{"formula": "Al2Zn2Se5", "sg": "C2", "xc": "HSEsol", "computed electronic band gap [eV]": 2.97}